Crystal & Space group & Case & Functional & Remark & Result \\
\hline
Ca2BiNbO6 (calcium bismuth niobium oxide) & C2/m & - & r²SCAN & - & K0 142 GPa \\
Na-Ba-Zn-Bi compound NaBaZnBi & F-43m & - & HSE06 & - & mass density 5.477 g/cc; mean nearest-neighbor separation 3.498 Å; unit-cell parameter a 8.078 Å; ⟨d⟩ from the Zn site to its 8 NNs 3.498 Å \\
SrO6Br2 & C2/c & - & r²SCAN & - & ⟨d⟩ from the Sr site to its 10 NNs 2.733 Å \\
MnPt2Al & Cmmm & +1% biaxial strain in the (010) plane & PBEsol & not the ground state & mean density of states in a window of roughly ±0.2 eV centred on EF 0.440 states/eV per atom; mean magnitude of the group velocity on the Fermi surface 4.582 10⁵ m/s; spin polarisation of the electronic states near the Fermi level -13.70 %; highest spin magnetic moment among all atomic sites 3.656 μ_B; μ_orb of the most magnetic element 0.044 μ_B; strain energy per atom 2.063 meV atom⁻¹ \\